Simulation summary

compound  symmetry  case  method  remark  result
HfPdGa2  Pnma  (100) surface, 16.3 Å film  DFT (PBEsol)  -  γ$_{surf}$ 1.98 J m⁻²
CdSnSb$_{2}$  -  (110)-cut slab, t ≈ 14 Å, outermost Sb atoms replaced with Bi  HSEsol  -  ionisation energy 4.72 eV
WMo$_{2}$SSe$_{5}$  Cm  -  r²SCAN+D3(BJ)  -  formation enthalpy -0.76 eV per atom
Fe7Co5Pd2  P4/mmm  -  DFT (r2SCAN)  doubtful: it includes the strain energy of another functional's geometry  formation enthalpy -0.15 eV per atom
Ge$_{2}$Sn$_{2}$SeTe$_{3}$  P4mm  -  DFT (PBEsol)  -  average volume per atom 27.5 Å^3/atom
Mg$_{2}$Cd$_{4}$Se$_{3}$S$_{2}$Te  Cm  -  hybrid DFT (HSE06)  -  average volume per atom 27.9 Å^3/atom
Ta2WCo9  P-3m1  (0001) surface, 6.2 Å film  PET-OMat-S (machine-learned potential)  -  γ$_{surf}$ 2.43 J m⁻²
Zr3Ti3Ge2Si  P-62m  -  DFT (r2SCAN)  -  lattice constant a 7.044 Å; cell parameter along the c axis 3.759 Å; crystallographic density D$_{x}$ 6.071 g/cm³; nearest-neighbor distance averaged over all atoms 2.681 Å; separation of the closest pair of atoms 2.536 Å